{"formula": "Si", "sg": "Fd-3m", "case": "interstitial Cu at the Frank partial of vacancy type, Burgers vector 1/3⟨111⟩, line along ⟨110⟩, fault plane (111), core structure: 5/7 ring, with every atom fourfold, one defect per 15.4 Å of line", "xc": "HSE06 on r2SCAN geometries", "remark": "the same calculation in r2SCAN missed its lab check", "defect–dislocation interaction energy, attraction counted as positive, Fermi energy 0.17 eV above the valence band edge [eV]": 0.41, "defect–dislocation interaction energy, attraction counted as positive, Fermi energy 0.92 eV above the valence band edge [eV]": 0.76}
{"formula": "homogeneous gas-phase protolytic reaction between GeH3I and HI producing GeH2I2 and H2", "xc": "transition-state theory with Eckart tunneling on ωB97M-V//ωB97X-D3(BJ)", "remark": "this method missed its lab check on rates", "log₁₀ of the second-order rate constant (cm³ molecule⁻¹ s⁻¹) in the infinite-pressure limit at 100 °C": -34.6, "log₁₀ of the second-order rate constant (cm³ molecule⁻¹ s⁻¹) in the infinite-pressure limit at 200 °C": -30.0, "log₁₀ of the second-order rate constant (cm³ molecule⁻¹ s⁻¹) in the infinite-pressure limit at 300 °C": -27.0, "log₁₀ of the second-order rate constant (cm³ molecule⁻¹ s⁻¹) in the infinite-pressure limit at 400 °C": -24.8}
{"formula": "hexagonal lanthanum sesquioxide", "sg": "#164", "case": "antimony atom occupying a lanthanum lattice site (SbLa), charge +1, spin 1/2, about C3v symmetry, nucleus: O with 1 Sb at 1.99 Å and 3 La at 2.53 to 2.66 Å, 1.99 Å from the atom with the most spin, mean of 3 alike", "xc": "r2SCAN on HSE06 geometries", "remark": "this charge is never the stable one; in a test radical the isotropic part was over 25% off the all-electron value", "a_iso(¹⁷O) [MHz]": -62.5, "¹⁷O anisotropic hfi parameter (A∥ − a)/2 [MHz]": -25.1}
{"formula": "the reaction Cu(P(CH3)3)Cp(g) + 1/2 CH3CH2OH(g) → Cu(s) + CpH(g) + P(CH3)3(g) + 1/2 CH3CHO(g)", "xc": "r2SCAN+rVV10//rev-vdW-DF2", "remark": "this method missed its lab check, putting depositions too far uphill", "ΔE_rxn (electronic) [eV]": 0.20, "ΔG_rxn (200 °C, each gas at 1 bar) [eV]": -0.56, "ΔG_rxn (300 °C, each gas at 1 bar) [eV]": -0.69, "ΔG_rxn (400 °C, each gas at 1 bar) [eV]": -0.82}
{"formula": "amorphous In-Ga-Zn-O (In:Ga:Zn = 2:1:1)", "case": "O atom (bonded to 2 In and 1 Ga; 3.79 Å from the defect) at interstitial H (charge -1; as a hydroxyl; nearest metals Zn at 2.4 Å, Zn at 2.4 Å, Ga at 2.8 Å, In at 2.9 Å and Ga at 3.0 Å)", "xc": "HSE06 on r2SCAN geometries", "remark": "such values missed their lab check; a learned potential made the glass; it may ionize in a larger cell; metals trap two of the electrons, and in HSE06 such forms are almost never as stable as charge +1", "¹⁷O quadrupolar coupling constant C_Q [MHz]": 5.49}
{"formula": "3C-SiC", "sg": "F-43m", "case": "Ag on Si's site, 3C polytype, charge -2, spin 1/2, about C3v symmetry, nucleus: Si with 4 C at 1.82 to 1.90 Å, 4.97 Å from the atom with the most spin, mean of 3 alike", "xc": "DD-PBE0 on HSE06 geometries", "atomic spin population (Voronoi partitioning) [electrons]": 0.014}
{"formula": "isolated Au atom on a single MoTe2 layer", "xc": "transition-state theory on HSE06//r2SCAN+rVV10 with r2SCAN+rVV10's prefactor", "remark": "the same calculation in r2SCAN+rVV10 missed its lab check on barriers; only a scale, as the barrier is under 3 kT", "single-path hopping rate in the most favourable direction at 400 °C [s⁻¹]": 1.4e+11}
{"formula": "amorphous In-Zn-O with In:Zn = 1:1", "case": "O atom (neighbours Zn at 1.95 Å (which has 4 O), Zn at 1.95 Å (4 O), In at 2.08 Å (6 O), In at 2.53 Å (5 O); 2.95 Å from the defect) at an O vacancy holding one H (charge -1; as H on metal; the missing O was bonded to 1 In and 2 Zn; nearest metals Zn at 1.7 Å, Zn at 1.9 Å, In at 2.1 Å, Zn at 3.3 Å and Zn at 3.5 Å)", "xc": "LAK ΔSCF on r2SCAN geometries", "remark": "not checked against measurements; a learned potential made the glass; it may ionize in a larger cell; metals trap two of the electrons, and in HSE06 such forms are almost never as stable as charge +1; without the cell's charged background, about 0.2 eV higher per unit of positive charge", "O 1s chemical shift in binding energy, referenced to the average of all O sites in the defect-free film [eV]": 0.00}
{"formula": "cubic calcium difluoride", "sg": "#225", "case": "migration of the oxygen interstitial, path: the lowest for long-range travel, charge 0", "xc": "PBEsol", "remark": "not checked against measurements", "migration barrier [eV]": 0.18}
{"formula": "β-phase Si3N4(0001) at coverages of 6.0 NH2 nm⁻² and 6.0 NH nm⁻²", "case": "reaction N-SiH(NH2)(NMe2)* + NH3 → N-SiH(NH2)2* + HNMe2 (co-reactant's ligand exchange; following N-H* + SiH(NMe2)3 → N-SiH(NMe2)2* + HNMe2 and then N-SiH(NMe2)2* + NH3 → N-SiH(NH2)(NMe2)* + HNMe2; the grafted Si is bonded to one NH of the surface), 1.50 nm² cell", "xc": "RPBE//r2SCAN+rVV10", "remark": "r2SCAN+rVV10 missed its lab check on barriers", "E(TS) − E(adsorbed reactants) [eV]": 1.69, "barrier height measured from the separated reactants [eV]": 1.62, "reverse activation energy relative to the adsorbed products [eV]": 1.61}
{"formula": "displacement of 4 H2O from aqueous [Ba(H2O)9]²⁺ by C6H5O7³⁻ to form [Ba(C6H5O7)(H2O)5]⁻", "case": "ligand, in any protonation state: citrate", "xc": "ωB97M-V/SMD//B3LYP-D4 with 12 explicit outer waters", "remark": "this method missed its lab check; the method's mean absolute error on like measurements is 2.5 log units", "log10 of the complex formation constant at 25 °C": 5.0, "standard Gibbs free energy change for the reaction at 25 °C [kJ mol⁻¹]": -28.4}
{"formula": "a parallel bilayer of GaSe-type AlSe on ZrS2 midway between AbC AbbA and AbC BccB stacking", "case": "sites lettered from the bottom, anions in capitals, strained to a common lattice", "xc": "HSE06-D3(BJ) on r2SCAN+rVV10 geometries", "remark": "not checked against measurements", "ΔV (top vacuum − bottom vacuum) [mV]": 45.4}
{"formula": "rhombohedral lanthanum aluminium oxide", "sg": "#167", "case": "niobium atom occupying an aluminum lattice site (NbAl)", "xc": "DD-RSH-CAM", "max. stable charge state q [e]": 2, "lowest charge state that is stable [e]": -1}
{"formula": "CH3CH(CH2)CH3(ads) → CH3C(CH2)CH3(ads) + H(ads) on RuAl(110) with mixed Al/Ru termination", "xc": "rev-vdW-DF2", "remark": "not checked against measurements", "surface reaction energy ΔE, each adsorbate in its own cell [eV]": -0.44}
{"formula": "amorphous In-Ga-Zn-O (In:Ga:Zn = 2:1:2)", "case": "H atom (neighbours Zn at 1.58 Å (which has 4 O); nearest O at 2.61 and 2.72 Å; H at 1.68 Å) at two interstitial H from a split H2 (charge 0; as one H on metal and a hydroxyl; the metals nearest to either H are Zn at 1.6 Å, In at 2.7 Å, In at 2.8 Å, Zn at 2.8 Å and In at 3.1 Å)", "xc": "LAK on r2SCAN geometries", "remark": "such values missed their lab check, which had only other elements; a learned potential made the glass", "²H quadrupole coupling constant C_Q [MHz]": 0.070, "asymmetry η_Q of the quadrupole coupling tensor": 0.03}
{"formula": "amorphous In-Ga-Zn-O (In:Ga:Zn = 1:4:1)", "case": "O atom (bonded to 1 In and 2 Ga; 3.01 Å from the defect) at an O vacancy holding two H (charge +2; as one H on metal and a hydroxyl; the missing O was bonded to 1 In, 1 Ga and 1 Zn; nearest metals Ga at 2.0 Å, In at 2.2 Å, Zn at 2.2 Å, Ga at 3.2 Å and Ga at 3.8 Å)", "xc": "r2SCAN", "remark": "such values missed their lab check; a learned potential made the glass", "¹⁷O quadrupolar coupling constant C_Q [MHz]": 5.14, "asymmetry η_Q of the quadrupole coupling tensor": 0.25}
{"formula": "Pbca Hf0.5Zr0.5O2 with 3.12% Mg cation-site substitution, 1.56% compensating O-site vacancies and 1.56% uncompensated O-site vacancies", "case": "stress-free, one quasi-random Zr16Hf15MgO62 cell", "xc": "PBEsol", "remark": "not checked against measurements", "ΔE relative to the polar Pca2_1 phase [meV per formula unit]": -8.9}
{"formula": "aqueous [Co(C3H4N2)3(H2O)3]²⁺", "case": "octahedral, quartet, ligand bound by 3 ring N, protonated at ring N ×3; ligand, in any protonation state: imidazole", "xc": "ωB97M-V/SMD//B3LYP-D4 with no outer waters", "HOMO energy level (E_HOMO) [eV]": -9.176, "LUMO energy (may be a diffuse state) [eV]": 0.549, "solvation free energy (continuum model) [kJ mol⁻¹]": -694.4, "dipole moment in the center-of-mass frame [D]": 7.72}
{"formula": "gas-phase abstraction Rh(EtCp)(cod) + OH → Rh(cyclo[CH2CH2CHCHCH2CHCHCH])(EtCp) + H2O", "case": "cod: 1,5-cyclooctadiene", "xc": "PBE0-D3(BJ)//ωB97X-D3(BJ)", "remark": "the same calculation in ωB97M-V missed its lab check on transition metals' reaction enthalpies", "ΔH_rxn at 298 K [kJ mol⁻¹]": -121.6}
{"formula": "cubic yttrium sesquioxide", "case": "germanium-hydrogen pair (Ge_{Y}–H_{i}), charge +2, on the Y site with 6 O at 2.25 to 2.33 Å, atom: Ge with 4 O at 1.80 to 1.83 Å, part of the defect", "xc": "r2SCAN", "net Bader charge on Ge in the ground state [e]": 2.39}
{"formula": "clean bixbyite-type In2O3(111)", "case": "etch step *OH + *OH → *O + H2O(g) (H2O forming from OH and a neighbouring OH; once the site has reacted with 2 HF), 1.78 nm² cell", "xc": "RPBE//r2SCAN+rVV10", "remark": "not checked against measurements; the initial surface may have a lower form", "energy of reaction to form the isolated products [eV]": 1.99}
{"formula": "gallium mononitride", "case": "arsenic-arsenic pair (AsN–AsN), charge +1, spin 1/2, about Cs symmetry, nucleus: Ga with 3 N at 1.92 to 1.93 Å and 1 As at 2.28 Å, 2.28 Å from the atom with the most spin, mean of 2 alike", "xc": "DD-PBE0 on HSE06 geometries", "C_Q(⁶⁹Ga) [MHz]": 13.2, "atomic spin population (Voronoi partitioning) [electrons]": 0.002}
{"formula": "one Cl atom replacing one O atom in amorphous In-Zn oxide (In:Zn atomic ratio 1:5)", "case": "at an O site originally bonded to Zn at 1.96 Å, Zn at 1.99 Å, Zn at 2.01 Å, Zn at 2.09 Å", "xc": "r2SCAN", "remark": "a learned potential made the glass; not checked against measurements; one site in one model", "Fermi level, counted upwards from the conduction band minimum, at which the ion takes two electrons and parts into a neutral O vacancy and a distant ion (charge +1) [eV]": 1.13}
{"formula": "α-Al2O3(0001) hydroxylated to 5.1 terminal OH/nm² and 5.1 bridging OH/nm²", "case": "reaction O-H* + Si2Cl6 → O-Si(SiCl3)Cl2* + HCl (first ligand exchange; SiCl3 = trichlorosilyl), 1.37 nm² cell", "xc": "HSE06-D3(BJ)//r2SCAN+rVV10", "remark": "not checked against measurements", "reactant E_ad (negative for exothermic adsorption) [eV]": -0.68, "reaction energy after byproduct desorption, relative to the separated reactants [eV]": -0.96, "E(separated products) − E(separated reactants) at the best site found [eV]": -1.04, "ΔE (separated reactants → adsorbed products, before desorption) [eV]": -1.22, "desorption energy E_des of the gaseous product [eV]": 0.26}
{"formula": "gaseous TeH(NEt2)", "case": "name: (diethylamido)hydridotellurium", "xc": "G0W0@ωB97X-D3(BJ)//ωB97X-D3(BJ)", "remark": "not checked against measurements", "binding energy of occupied level 8, counted from the highest, with levels of like energy grouped [eV]": 14.5, "binding energy of occupied level 9, counted from the highest, with levels of like energy grouped [eV]": 15.5, "binding energy of occupied level 10, counted from the highest, with levels of like energy grouped [eV]": 15.9, "binding energy of occupied level 11, counted from the highest, with levels of like energy grouped [eV]": 18.3, "binding energy of occupied level 12, counted from the highest, with levels of like energy grouped [eV]": 20.5, "binding energy of occupied level 13, counted from the highest, with levels of like energy grouped [eV]": 20.6}
{"formula": "homogeneous gas-phase protolytic reaction between PtClF(CO)2 and HF producing PtF2(CO)2 and HCl", "xc": "r2SCAN-D4//ωB97X-D3(BJ)", "remark": "the same calculation in ωB97M-V missed its lab check on transition metals' reaction enthalpies", "ΔH_rxn at 298 K [kJ mol⁻¹]": 52.9}
{"formula": "α-cristobalite SiO2(101) with a single-silanol density of 4.9 nm⁻²", "case": "band of the C-C stretch of CH3 bonded to C (the 3rd highest in wavenumber of 3 such; 2 modes per cell) at the reacting site after the step O-H* + Mo(NtBu)2(NMe2)2 → O-Mo(NtBu)2(NMe2)* + HNMe2, 1.6 nm² cell", "xc": "r2SCAN+rVV10", "remark": "the product may have lower forms", "average interatomic distance in the bonds that stretch [Å]": 1.532, "k_∥ (Cartesian, interatomic, along the bond) [eV/Å²]": 16.0, "band composition (share of the assigned motion) [%]": 75}
{"formula": "rutile TiO2", "sg": "P42/mnm", "case": "Ta on Ti's site, charge 0, spin 1/2, about C2v symmetry", "xc": "r2SCAN on HSE06 geometries", "remark": "the defect's images may have set the spin's place", "total oxygen spin population [electrons]": 0.01, "total tantalum spin population [electrons]": 0.00, "total titanium spin population [electrons]": 0.99}
{"formula": "F-covered AlN(0001) (3 F per 4 topmost Al)", "case": "surface Al atom (bonded to F and 3 N; 1.7 Å below the adsorbate-free surface's top heavy atom; one of 2 alike) beside intact adsorbed TiCl4, coverage 1.00 per nm²", "xc": "HSE06 ΔSCF on r2SCAN+rVV10 geometries", "remark": "its lab check passed, but had no case like this; the slab has an unscreened polarization field; the slab's own field lowers the top's lines by roughly 0.55 eV against the substrate's; its calibration, in a metal, may not carry over; a bond of the surface opens", "Al 2p3/2 BE (vs. E_vac of the adsorbate-free surface, one-point calibration to experiment) [eV]": 79.77}
{"formula": "amorphous In-Ga-Zn oxide (In:Ga:Zn = 4:1:1)", "case": "Zn atom (bonded to 3 O; to 4 O without the defect; 2.52 Å from the defect) at an O vacancy holding one H (charge +1; as H on metal; the missing O was bonded to 3 In and 1 Zn; nearest metals In at 2.2 Å, In at 2.3 Å, Zn at 2.5 Å, In at 2.6 Å and Ga at 3.3 Å)", "xc": "r2SCAN", "remark": "such values missed their lab check; a learned potential made the glass", "C_Q(⁶⁷Zn) [MHz]": 54.7, "asymmetry η_Q of the quadrupole coupling tensor": 0.25}
{"formula": "wurtzite Al0.67Sc0.33N with 4.17% Ca and 4.17% Hf on the cation sublattice", "case": "stress-free, one quasi-random Al28Sc16Hf2Ca2N48 cell", "xc": "r2SCAN+rVV10", "remark": "this method missed its lab check", "ordinary component of the high-frequency dielectric tensor, E ⊥ c": 5.13, "high-frequency dielectric constant parallel to the c axis": 5.38}
{"formula": "cubic gold", "sg": "#225", "case": "suspended (111)-oriented film, 0.71 nm in thickness,, 3 atomic layers, with 6.8 N atoms/nm² adsorbed in an ordered layer on the top face, 300 K, current along [10-1]", "xc": "RPBE on rescaled r2SCAN geometries", "remark": "not checked against measurements", "Sharvin conductance per width G_Sh/W at a Fermi-level offset of -0.2 eV [G₀/nm]": 3.96, "Sharvin conductance per width G_Sh/W at a Fermi-level offset of -0.1 eV [G₀/nm]": 4.43, "Sharvin conductance per width G_Sh/W at a Fermi-level offset of +0.1 eV [G₀/nm]": 4.01, "Sharvin conductance per width G_Sh/W at a Fermi-level offset of +0.2 eV [G₀/nm]": 3.37}